| Crystal | Symmetry | Case | Method | Remark | Ionization energy [eV] | experiment |
|---|---|---|---|---|---|---|
| HgZnSeTe | No. 156 | (11-20)-oriented surface, slab thickness = 6.5 Å | vdW-DF-cx | - | 5.6 | - |
| ordered NaBr0.5Cl0.5 | No. 123 | (110)-oriented surface, slab thickness = 14.4 Å | PBE0@PBE | - | 7.9 | - |
| YAlO3 | - | film, in (11-20) orientation,, thickness: approx. 11 Å | revPBE | - | 6.3 | - |
| ordered InSe0.5S0.5 | No. 160 | 2D sheet, number of layers: 2 | r2SCAN+D3(BJ) | - | 6.1 | - |
| rock-salt AgCl | - | (001)-oriented surface, slab thickness = 11.2 Å | PBEsol | - | 5.7 | AgCl (Fm-3m): ionisation energy 6 eV (photoemission threshold) |
| K2CdSiSe4 | I-4 | (100) surface, 11.3 Å film | LDA | - | 5.3 | - |
| ordered PtS0.5Se1.5 | No. 6 | 2D sheet, number of layers: 2 | LDA | doubtful | 5.6 | - |
| ordered Sc0.75In0.25N | No. 166 | (11-20)-oriented surface, slab thickness = 6.5 Å | PBE | - | 4.0 | - |